Task: estimate the DFT (r2SCAN) result for Co3O8Ti (space group Immm, orthorhombic).
Answer: G 95 GPa and elastic modulus 253 GPa

Task: estimate the r2SCAN, static, by perturbation theory result for F2MoNaO4Sb (space group P-421m, tetragonal).
Answer: static powder d_eff 4.44 pm/V and largest static nonlinear optical coefficient d for parallel polarisations 6.06 pm/V

Q: What does DFT (r2SCAN) give for Ag3Ge3P6Sn2 (space group I-43m, cubic)?
A: The mass density is 5.47 g/cm³, the E_compound − E_competing phases is -12 meV per atom and the cohesive energy is 3.43 eV/atom.

Task: estimate the r2SCAN+U result for chromium(III) tantalate (space group P2/m, monoclinic).
Answer: maximum local moment m_max 2.45 μB, saturation magnetisation μ_0M_s 0.00 T and magnetic energy difference ΔE = E_other − E_FM (lowest-energy other order) -4.1 meV per magnetic atom

Q: What does hybrid DFT (HSE06) give for Ca2O5Tl2 (space group Cmcm, orthorhombic)?
A: The calculated smallest direct gap is 2.32 eV.

Task: estimate the Boltzmann equation in r2SCAN+U result for AlF5Fe (space group Cmcm, orthorhombic) (temperature: 300).
Answer: mean phonon Γ/ω (r2SCAN+U, 300 K) 4.7 % and relative contribution of phonon coherences to the lattice thermal conductivity at 300 K (BTE, r2SCAN+U) 17.80 %

Q: What does hybrid DFT (HSE06) give for CaN5OTa3 (space group Cmcm, orthorhombic)?
A: The calculated band gap is 1.82 eV.

Q: What does optB86b-vdW give for tetragonal Bi2Pd?
A: The magnetic moment is 0.00 μB per atom.

Task: estimate the an independent-particle absorption spectrum (r2SCAN, shifted to HSE06's gap) result for Bi2MoO6 (space group Pca21).
Answer: calculated absorption onset relative to the band gap 0.33 eV, birefringence value (Δn) at λ = 589 nm 0.115 and real part of the complex refractive index at 589 nm 2.49

Task: estimate the DFT (r2SCAN) result for olivine iron thiogermanate.
Answer: ΔE_f -0.46 eV/atom

Q: What does DFT (r2SCAN) give for Rh2RuSi4 (space group I41/a, tetragonal)?
A: The mass density is 6.97 g/cm³, the E_compound − E_competing phases is 23 meV per atom and the cohesive energy is 5.82 eV/atom.

Task: estimate the DFT (r2SCAN) result for N4RuSc6 (space group I4/mmm, tetragonal).
Answer: G 106 GPa and elastic modulus 263 GPa

Task: estimate the DFT (r2SCAN) result for N4Tb5Y (space group P-3m1, trigonal) (remark: 4f moments left out; the magnetic order is undecided).
Answer: magnetic moment 0.00 μB per atom

Task: estimate the r2SCAN+rVV10 result for Zr(SeO3)2 (space group Pa-3) (window: 120 400) (remark: with a line 77% as strong at 279 cm⁻¹).
Answer: phonon frequency ω of the strongest Raman-active mode with 120 < ω < 400 cm⁻¹ 143 cm⁻¹

Q: What does Pollmann-Büttner model on r2SCAN, with the ions' screening give for Ga3Mg3N5 (space group P21/c, monoclinic)?
A: The E_b (direct exciton, electronic + ionic screening) is 0.0194 eV and the direct-exciton radius r_exc including lattice polarization is 31.2 angstrom.

Task: estimate the r2SCAN+U result for B2MoO6W (space group R-3, rhombohedral).
Answer: mass density 6.48 g/cm³ and E_compound − E_competing phases 15 meV per atom

Task: estimate the r2SCANh result for KLi3Lu4O16Si4 (space group P1, triclinic) (remark: without LO-TO splitting).
Answer: highest-frequency Γ mode without LO–TO splitting 1058 cm⁻¹

Task: estimate the G₀W₀@r2SCAN result for ScHfCu (space group I4mm).
Answer: G0W0 quasiparticle lifetime of electrons 2 eV above the Fermi level 4.2 fs, G0W0 electron inelastic mean free path at 2 eV 1.1 nm, G0W0 electron inelastic mean free path at 5 eV 0.3 nm, inelastic lifetime τ of 2 eV holes in the G0W0 approximation 2.4 fs and inelastic scattering length of holes at 2 eV in the G0W0 approximation 0.8 nm

Q: What does hybrid DFT (HSE06) give for InMoNbTe4 (space group Pbcm, orthorhombic)?
A: The magnetic moment is 0.00 μB per atom.

Task: estimate the DFT (r2SCAN) result for CuNdSb2 (space group P4/nmm, tetragonal).
Answer: Fermi velocity (RMS average) 8.41 10⁵ m/s and largest plasma frequency divided by the smallest 3.18

Q: What does r2SCAN+U give for F7Fe2Li (space group P21/c, monoclinic)?
A: The magnetic moment is 0.00 μB per atom.

Task: estimate the anisotropic Eliashberg theory in r2SCAN result for GeOZr3 (space group Cmcm, orthorhombic).
Answer: anisotropic Eliashberg T_c (r2SCAN, with any spin-orbit correction) 0.2 K

Q: What does DFT (r2SCAN) give for MgZr2 (space group R-3m)?
A: The ρ_el-ph (T = 300 K, lowest-resistivity direction) is 42.21 μΩ-cm.

Task: estimate the r2SCAN+rVV10 result for the (10-1) surface of Na2TiSe3 (space group C2/m).
Answer: E_vac − E_VBM 5.29 eV